Calculated properties

We ran G0W0@ωB97X-D3(BJ)//ωB97X-D3(BJ) on gaseous GaF(OH) (name: fluoro(hydroxo)gallium) (remark: not checked against measurements) and found that its binding energy of occupied level 7, counted from the highest, with levels of like energy grouped is 15.6 eV, its binding energy of occupied level 8, counted from the highest, with levels of like energy grouped is 17.4 eV, its binding energy of occupied level 9, counted from the highest, with levels of like energy grouped is 27.5 eV, its binding energy of occupied level 10, counted from the highest, with levels of like energy grouped is 30.3 eV, its binding energy of occupied level 11, counted from the highest, with levels of like energy grouped is 31.3 eV and its binding energy of occupied level 12, counted from the highest, with levels of like energy grouped is 35.2 eV. We ran G0W0@ωB97X-D3(BJ)//ωB97X-D3(BJ) on gaseous GeHMe2 (name: hydridodimethylgermanium) (remark: not checked against measurements) and found that its binding energy of occupied level 7, counted from the highest, with levels of like energy grouped is 14.5 eV, its binding energy of occupied level 8, counted from the highest, with levels of like energy grouped is 16.2 eV, its binding energy of occupied level 9, counted from the highest, with levels of like energy grouped is 16.9 eV, its binding energy of occupied level 10, counted from the highest, with levels of like energy grouped is 22.2 eV and its binding energy of occupied level 11, counted from the highest, with levels of like energy grouped is 22.8 eV.